DFT results

Crystal; Space group; Functional; Result
Mn2YBiO6; R3; HISS; theoretical energy band gap 2.36 eV
RuRh2Pt; I-4m2; r²SCAN; theoretical energy band gap 0.00 eV
MoV3C4; Pmm2; r²SCAN; volume per atom 11.7 Å^3/atom
SnPtS4; P-3m1; optB88-vdW; hole eff. mass (directional harmonic avg.) 1.145 m_0